Calculated properties

According to HSE06-D3(BJ) on r2SCAN+rVV10 geometries, free-standing monolayer 1H-MoS2 with one Mo vacancy (in a periodic sheet of 80 atoms) has a theoretical gap between the filled and empty levels at Γ of 0.90 eV.
According to HSE06 on r2SCAN geometries, an O atom (bonded to 1 In and 2 Zn; 2.55 Å from the defect) at interstitial H (charge +1; as a hydroxyl; nearest metals Zn at 2.4 Å, Zn at 2.5 Å, In at 2.8 Å, Ga at 3.0 Å and In at 3.1 Å) in In-Ga-Zn oxide (amorphous, 2:1:2 metal atomic ratio) (remark: such values missed their lab check; a learned potential made the glass; the sign means little, as η is near 1) has a quadrupole coupling C_Q of ¹⁷O of 3.41 MHz.